Computed values

W(CO)3 adsorbed on the W (110) facet; rev-vdW-DF2; shortest bond from adsorbate W to surface W: 2.53 Å; shortest bond from adsorbate C to surface W: 2.15 Å; shortest bond from adsorbate O to surface W: 2.04 Å; longest W-C bond length within the adsorbate: 2.13 Å; longest C-O bond length within the adsorbate: 1.39 Å
adsorbed W(CH3)5 on Si-terminated tetragonal WSi2(112); rev-vdW-DF2; shortest bond from adsorbate W to surface W: 2.69 Å; shortest bond from adsorbate W to surface Si: 2.76 Å; shortest bond from adsorbate C to surface Si: 1.90 Å; longest W-C bond length within the adsorbate: 2.57 Å; longest W-H bond length within the adsorbate: 2.09 Å; C-H bond length within the adsorbate: 1.17 Å